Computed values

## Ag2ZnSnS4 [I-42m]
B3LYP results
computed band gap: 1.56 eV